DFT results

compound; symmetry; method; computed energy gap [eV]
GaIn3Sc2N6; C2/m; r²SCAN+D3(BJ); 1.94